Computed values

1. Co₅RuAl₆ (Cmmm, no. 65): DFT (r2SCAN) elastic Debye temperature 672.1 K
2. TaCoSe₂ (P2₁/c, no. 14), under 6 GPa pressure: DFT (LDA) density of states within about 0.4 eV of the Fermi level 0.685 states/eV per atom
3. CdAc₂O₄ (I4/mmm, no. 139): N12 energy of formation -2.43 eV/atom
4. Mo₃S₄Se₂ (Cm, no. 8), (001) plane strained biaxially by +3%, remaining dimensions unchanged: rev-vdW-DF2 hole mass (harmonic mean over directions) 0.809 m_e, energy relative to the unstrained cell 14.74 meV/atom, mean in-plane stress, positive in tension 4.149 GPa